Calculated properties

crystal & symmetry & system & theory & work function Φ [eV] \\
\hline
monoclinic ordered CoGe0.5Si0.5(001) surface & P21, no. 4 & 13.5 Å thick film & r2SCAN meta-GGA & 4.56 \\